Calculated properties

At the DFT (LDA) level, TlK₂Br₃ (No. 71) shows a theoretical minimum direct band gap of 3.478 eV. According to DFT-r2SCAN, the (11-20) surface of InAl3P2Sb2 (R3m) (4.2 Å film) has a theoretical minimum direct band gap of 2.151 eV.